DFT results

RPBE predicts that a Si dopant on an Al site in tetragonal intermetallic Ru<sub>2</sub>Al<sub>3</sub> in I4/mmm (the 2a Al site) (remark: not checked against measurements) has a ΔE<sub>f</sub> relative to the most stable Si site (Ru-rich limit set by E<sub>f</sub> = 0 for a native defect) of 0.35 eV, a ΔE<sub>f</sub> relative to the most stable Si site (Al-rich limit set by E<sub>f</sub> = 0 for a native defect) of 0.35 eV and a formation energy relative to the most stable Si site, at the midpoint of the chemical potential range of 0.35 eV.
DFT (PBEsol) predicts that a Si dopant on an Al site in tetragonal intermetallic Al<sub>3</sub>Zr in I4/mmm (the 4c Al site, D023 structure) (remark: not checked against measurements) has a ΔE<sub>f</sub> relative to the most stable Si site (Al-rich limit set by E<sub>f</sub> = 0 for a native defect) of 0.04 eV, a ΔE<sub>f</sub> relative to the most stable Si site (Zr-rich limit set by E<sub>f</sub> = 0 for a native defect) of 0.04 eV and a formation energy relative to the most stable Si site, at the midpoint of the chemical potential range of 0.04 eV.
DFT (r2SCAN) predicts that a Si dopant on a Cu site in tetragonal intermetallic CuAl<sub>2</sub> in I4/mcm (remark: not checked against measurements) has a ΔE<sub>f</sub> relative to the most stable Si site (Cu-rich limit set by E<sub>f</sub> = 0 for a native defect) of 0.93 eV, a ΔE<sub>f</sub> relative to the most stable Si site (Al-rich limit set by E<sub>f</sub> = 0 for a native defect) of 0.00 eV and a formation energy relative to the most stable Si site, at the midpoint of the chemical potential range of 0.26 eV.